SrSe2 (I4/mcm, #140) by PBEsol -> elastic constant C33 76.31 GPa, elastic constant C44 26.45 GPa, Poisson's ratio (Hill average) 0.263, longitudinal speed of sound in a polycrystal 4.004 km/s, transverse speed of sound in a polycrystal 2.270 km/s, elastic Debye temperature 251.3 K